Calculated properties

Task: estimate the PET-OMat-S (machine-learned potential) result for Ni2Cu2Al (space group I4/mmm).
Answer: lowest Γ-point phonon frequency excluding acoustic modes (imaginary reported as negative) 153.5 cm⁻¹

Task: estimate the MACE-MPA-0 (machine-learned potential) result for Ti2Co (space group I4/mcm) (at the lattice parameters of Zr2Co).
Answer: lowest Γ-point phonon frequency excluding acoustic modes (imaginary reported as negative) -75.17 cm⁻¹